1. amorphous SiO2 slab bearing 4.1 OH per square nanometer of surface, band of the antisymmetric deformation of CH3 bonded to C (2 modes per cell) at the reacting site after the step O-H* + SiMe3(OEt) → O-SiMe2(OEt)* + CH4, 1.5 nm² supercell: rev-vdW-DF2 (remark: not checked against measurements; one small patch, and a learned potential made the glass; the product may have lower forms) infrared intensity (per cell, field normal to the surface) 1.4 km/mol